With transition-state theory on HSE06-D3(BJ)//r²SCAN+rVV10, we obtain for the reaction MoO2Br2 → MoO2Br* + Br* at a full inhibitor layer of bis(dimethylamino)dimethylsilane (bound by SiMe2(NMe2)2 + H* → SiC4H12N* + C2H7N; 1.8 per nm²), less one molecule per cell, on a-Al2O3 with a surface OH coverage of 7.2 per nm² (1.11 nm² cell, gas at 10 Pa) (remark: not checked against measurements; one patch of a glass that a learned potential made; the slab has a lower form; with estimated vibrations) a log10 of the first-order rate constant for reaction of the adsorbed species, in s⁻¹, at 400 °C of 3.4.
With transition-state theory on rev-vdW-DF2//r²SCAN+rVV10, we obtain for the reaction C-H* + RuO4 → C-(RuO4·H)* at a full inhibitor layer of pivalic acid (bound by tBuCOOH + OH* → C5H9O2* + H2O; 0.7 per nm²) on amorphous SiO2 with a methylated surface, used as a model of SiOCH, having 2.8 Si-CH3 and 1.4 OH per square nanometer (1.45 nm² cell, gas at 10 Pa) (remark: not checked against measurements; one patch of a glass that a learned potential made; the slab may have a lower form; with estimated vibrations) a log10 of the first-order rate constant for reaction of the adsorbed species, in s⁻¹, at 250 °C of -0.9.
Calculations on the reaction [C6H6N]* + HfCl4 → Cl* + [C6H6N]HfCl3 at a full inhibitor layer of aniline (bound by aniline + OH* → C6H6N* + H2O; 4.2 per nm²), less one molecule per cell, on a-HfO2 with a surface OH coverage of 6.7 per nm² (1.19 nm² cell, gas at 10 Pa) with transition-state theory on optB88-vdW//r²SCAN+rVV10 (remark: not checked against measurements; from a constrained structure, not a true saddle; one patch of a glass that a learned potential made; the products lie above the transition state; with estimated vibrations) yield a log10 of the first-order rate constant for reaction of the adsorbed species, in s⁻¹, at 250 °C of 7.2.
With transition-state theory on rev-vdW-DF2//r²SCAN+rVV10, we obtain for the reaction [C5H7O2]* + TiCl4 → Cl* + [C5H7O2]TiCl3 at a full inhibitor layer of acetylacetone (enol) (bound by Hacac + NH2* → C5H7O2* + NH3; 3.4 per nm²), less one molecule per cell, on amorphous Si3N4 with 4.3 NH2 and 4.3 NH per nm² (1.16 nm² cell, gas at 10 Pa) (remark: not checked against measurements; its edge-sharing tetrahedra may be unusually reactive; one patch of a glass that a learned potential made; the slab has a lower form; with estimated vibrations) a log10 of the first-order rate constant for reaction of the adsorbed species, in s⁻¹, at 250 °C of -12.4.